Li2MnV3O8 in P63mc, +3% shear strain between [1-100] and [0001]
functional: SCAN
magnetic moment per atom: 0.57 μB/atom

ScSi2NbO8 in I-4m2, -2.4% biaxial strain in the (110) plane
functional: r2SCAN
(110) out-of-plane strain: 2.737 %

hcp Mg in P63/mmc, +2% biaxial strain in the (0001) plane
functional: PBE
lowest ω_opt(Γ) (< 0 if imaginary): 122.4 cm-1

Al2BaO6Zr in Imm2, #44
functional: r2SCAN
remark: doubtful: it includes the strain energy of another functional's geometry
heat of formation: -3.23 eV per atom